Calculated properties

## self-trapped holes (peroxide, charge state +2) in amorphous In-Zn-O (In:Zn = 1:1), on atoms within a few Å of an O site at the top of the valence band, originally bonded to Zn at 1.95 Å, Zn at 1.97 Å, Zn at 2.16 Å, In at 2.17 Å, Fermi level at the conduction band minimum, against the perfect film
DD-PBE0 results
remark: a learned potential made the glass; not checked against measurements, and a related check on crystals missed; one site in one model
energy of formation for charge state +2: 2.41 eV

## CHCHCHCC on the Si-terminated (10-12) surface of NbSi2
optB88-vdW//rev-vdW-DF2 results
remark: the same calculation in rev-vdW-DF2 missed its lab check
formation energy w.r.t. CH4(g) + H2(g): 5.04 eV

## CHCHC(C)O/Mo(321)
RPBE//rev-vdW-DF2 results
remark: the same calculation in rev-vdW-DF2 missed its lab check
formation energy E_f with respect to gaseous CH4, H2O and H2: 4.30 eV

## SiH adsorbed on Ni/Si-terminated NiSi(111)
RPBE//rev-vdW-DF2 results
remark: the same calculation in rev-vdW-DF2 missed its lab check
formation energy w.r.t. SiH4(g) + H2(g): -0.75 eV

## interstitial O near the interface of SiO2 on Si(001) under 1.5% biaxial compression, 8.1 Å into the Si from interface 1, bonded to 2 Si at charge 0, Fermi level at the VBM of Si, against O2 molecules
HISS results
remark: one site in one model; not converged with the cell's size; not checked against measurements
formation energy for a defect charge of 0: -2.94 eV

## Ru(tmm)(CO)2 adsorbed on Ru(0001) precovered with 9.8 O per nm², 1.02 nm² cell, tmm: trimethylenemethane
rev-vdW-DF2 results
remark: this method missed its lab check on clean surfaces
E_f (vs. Ru(s), CH4(g), H2O(g), H2(g)): 6.89 eV
E_ads − E_ads(clean surface), positive if weaker: 1.53 eV

## CH2CHCHC adsorbed on the Al/Rh termination of RhAl(110)
RPBE//rev-vdW-DF2 results
remark: the same calculation in rev-vdW-DF2 missed its lab check
formation energy w.r.t. CH4(g) + H2(g): 6.13 eV

## V_O filled by one H in amorphous In-Zn-O, In:Zn = 5:1, mean over sites, Fermi level at the conduction band minimum, against ½O2 and ½H2
HISS results
remark: a learned potential made the glass; not checked against measurements
energy of formation for charge state +1: 3.04 eV

## oxygen vacancy near the a-Al2O3/a-InGa3Zn2O8 interface, 2.8 Å into the amorphous InGa3Zn2O8 from interface 2, at a site bonded to 3 Ga + 1 Zn, Fermi level at the VBM of amorphous InGa3Zn2O8, against O2 molecules
r²SCAN results
remark: one site in one model; a lower structure may be missing; not checked against measurements
formation energy for a defect charge of +2: -0.19 eV

## Ni(tmeda) adsorbed on Al/Ni-terminated NiAl(110), tmeda: tetramethylethylenediamine
optB88-vdW//rev-vdW-DF2 results
remark: the same calculation in rev-vdW-DF2 missed its lab check
E_f (vs. Ni(s), CH4(g), NH3(g), H2(g)): 4.54 eV

## F_O defect in amorphous Ga2O3, at an O site originally bonded to Ga at 1.81 Å, Ga at 1.89 Å, Ga at 1.90 Å, Fermi level at the conduction band minimum, against ½F2 and ½O2
HSE06 (relaxed in HSE06) results
remark: a learned potential made the glass; not checked against measurements; one site in one model; the ion has left its site, so it's more like an interstitial near a neutral vacancy
energy of formation for charge state -1: -0.06 eV

## C2H5 adsorbed on Al/Ir-terminated IrAl(110)
r²SCAN+rVV10//rev-vdW-DF2 results
remark: the same calculation in rev-vdW-DF2 missed its lab check
formation energy w.r.t. CH4(g) + H2(g): 1.11 eV

## surface-bound Mo(OH) on (001)-oriented, Mo/N-terminated beta-phase Mo2N
optB88-vdW//rev-vdW-DF2 results
remark: the same calculation in rev-vdW-DF2 missed its lab check
formation energy with Mo(s), H2O(g) and H2(g) as reference states: 0.20 eV

## Ta(HF)NF adsorbed on the nitrogen-terminated (10-11) face of epsilon-phase TaN
optB88-vdW//rev-vdW-DF2 results
remark: the same calculation in rev-vdW-DF2 missed its lab check
E_f (vs. Ta(s), HF(g), NH3(g), H2(g)): -3.92 eV

## V_Ge near the interface of a pseudomorphic Si0.75Ge0.25 epilayer on Si(001), 7.6 Å into the Si0.75Ge0.25 from interface 1, at a site bonded to 2 Ge + 2 Si, Fermi level at the VBM of Si0.75Ge0.25, against Ge
HSE06 results
remark: one site in one model; not checked against measurements
formation energy for a defect charge of +2: 3.82 eV
formation energy for a defect charge of +1: 3.64 eV
formation energy for a defect charge of 0: 3.53 eV
formation energy for a defect charge of -1: 4.00 eV

## interstitial O near the a-HfO2/a-In3GaZn2O8 interface, 2.8 Å into the amorphous HfO2 from interface 1, bonded to 3 Hf + 1 O at charge +2, bonded to 3 Hf at charge -2, Fermi level at the VBM of amorphous In3GaZn2O8, against O2 molecules
HSE06 results
remark: one site in one model; the defect moves or rebonds away from this site; not checked against measurements
formation energy for a defect charge of +2: 1.31 eV
formation energy for a defect charge of 0: 0.75 eV
formation energy for a defect charge of -1: 2.11 eV